Simulation summary

Calculations on the cesium oxide CsO [Immm] with HSE06@PBE yield a calculated band gap E<sub>g</sub> of 3.4 eV.
Calculations on Zr3Ta3Mo2Si4 [Amm2] with DFT (PBEsol) yield a density of states within about 0.4 eV of the Fermi energy of 0.644 states/eV per atom.
Calculations on Sn<sub>Ti</sub> in a sheet of titanium chloride TiCl<sub>3</sub> (25% Sn substitution) with RPBE yield a net μ<sub>spin</sub> per cell of 2 Bohr magnetons and a highest spin magnetic moment among all atomic sites of 0.813 Bohr magnetons.
Calculations on Ga<sub>Zn</sub> (next to 3 Se and 1 Te) in Zn<sub>2</sub>HgSeTe<sub>2</sub> [P3m1] (substitution level 1/8) with mBJ (remark: doubtful: the moment doesn't fit the electron count, so bands are partly filled on this k-mesh) yield a net μ<sub>spin</sub> per cell of 0.556 Bohr magnetons and a highest spin magnetic moment among all atomic sites of 0.168 Bohr magnetons.
Calculations on the B2 IrAl(110) surface (12.7 Å thin film) with DFT (PBE) yield a density of states within about 0.2 eV of the Fermi energy of 0.280 states/eV per atom.
With DFT (PBEsol), we obtain for V<sub>Sb</sub>[0] (next to 3 Al and 1 In) in indium aluminum antimonide In<sub>2</sub>AlSb<sub>3</sub> [P3m1] (24-atom host supercell, chemical potentials taken from the elemental phases) (remark: doubtful) a formation energy E<sub>f</sub> of 2.8 eV.
With MACE-MPA-0 (machine-learned potential), we obtain for the (110) surface of CoNiSi4 [I41/amd] (3.8 Å film) a surface energy of 1.5 J/m².
With HSE06@PBE, we obtain for a sheet of In<sub>2</sub>SbI [P6<sub>3</sub>mc] (2-layer slab) (remark: doubtful) an electron affinity χ of 3.7 eV.
Calculations on a sheet of 1T-NbSe2 [P-3m1] (1 layer) with PBE+D3(BJ) yield an energy of cleavage of 0.6 J/m².
Calculations on the (11-20) surface of SnSiGe2 [R3m] (6.2 Å film, hydrogen-capped) with DFT (PBEsol) yield a γ (relative to bulk and molecular H<sub>2</sub>) of 0.268 J/m².
With revTPSS, we obtain for the (010) surface plane of scandium indium yttrium nitride Sc<sub>2</sub>InY<sub>2</sub>N<sub>5</sub> [Immm] (4.7 Å thin film) an electron affinity χ of 2.4 eV.
With DFT (LDA), we obtain for a sheet of hafnium tin sulfide HfSn<sub>4</sub>S<sub>10</sub> [C2/m] (number of layers: 1) (remark: doubtful: the k-mesh, or the interpolation on it, may be too coarse) an ionization potential of 6.8 eV.
With PBE+D3(BJ), we obtain for a sheet of TiPd<sub>2</sub>Te<sub>4</sub>Se<sub>2</sub> [P3m1] (number of layers: 1) a density of states within about 0.2 eV of the Fermi energy of 0.537 states/eV per atom.
With LAK, we obtain for Nb<sub>2</sub>Mo<sub>2</sub>SeS<sub>5</sub> [Pm] (remark: doubtful: it includes the strain energy of another functional's geometry) an energy of mixing ΔE<sub>mix</sub> (reference states: NbMoSe<sub>3</sub> and NbMoS<sub>3</sub>, both in space group P21/m) of 7.058 meV per atom.
Measurements on ZrO2 (tetragonal, P42/nmc) find a mean surface energy of 0.9 J/m² (nanostructure, surface enthalpy, nanocrystalline samples, area from XRD crystallite size, oxide melt solution calorimetry). With PET-MAD-S 1.6 (machine-learned potential), we obtain for the (100) surface of ZrO2 [P42/nmc] (7.2 Å film) a surface energy of 1.2 J/m².
With DFT (PBE), we obtain for intermetallic Co<sub>3</sub>Re [Imm2] a crystal density of 12.92 g cm⁻³, an average nearest-neighbour interatomic distance of 2.501 angstrom, a unit-cell parameter a of 2.589 angstrom, a lattice constant b of 8.167 angstrom, a c lattice constant of 4.412 angstrom and an average nearest-neighbor distance around Re (CN = 12) of 2.550 angstrom.
Calculations on a sheet of SnBiSbTe<sub>4</sub> [C2/m] (2-layer slab) with rVV10 yield an ionization potential of 5.0 eV.
With DFT (LDA), we obtain for V<sub>Ga</sub>[0] in lithium copper gallium sulfide LiCuGa<sub>2</sub>S<sub>4</sub> [I-42m] (32 atoms per supercell) (remark: doubtful) a net μ<sub>spin</sub> per cell of 0.443 Bohr magnetons and a highest spin magnetic moment among all atomic sites of 0.044 Bohr magnetons.
With DFT (PBEsol), we obtain for the TiGeSi(110) surface [F222] (8.4 Å thin film) a surface energy of 2.1 J/m².
Calculations on Au<sub>Ge</sub> in α-GeTe [R3m] (-1.5% biaxial strain in the (0001) plane, 1/16 doping) with DFT (PBE) (remark: doubtful: it relaxed to a cell whose proportions differ from the given one's by over 8%) yield a substitution energy E<sub>sub</sub> of 0.4 eV.
Calculations on Cd<sub>Al</sub> (site 3 of 4) in scandium gallium aluminum nitride ScGaAl<sub>2</sub>N<sub>4</sub> [Pmm2] (25% Cd substitution) with RPBE (remark: doubtful) yield a net μ<sub>spin</sub> per cell of 0.186 Bohr magnetons and a highest spin magnetic moment among all atomic sites of 0.067 Bohr magnetons.
Calculations on the half-Heusler ScPdSb(110) surface [F-43m] (8.9 Å thin film) with DFT (PBEsol) (remark: doubtful: the gap is so narrow that the bands may be crossed or inverted) yield a calculated direct band gap of 0.084 eV.
Calculations on the hafnium zirconium carbide HfZrC [Pmn2<sub>1</sub>] with DFT (LDA) yield a bulk modulus B<sub>0</sub> of 182 GPa.
Calculations on W<sub>2</sub>SSe<sub>3</sub> [C2/m] with optB88-vdW yield a V/N of 21 Å³/atom.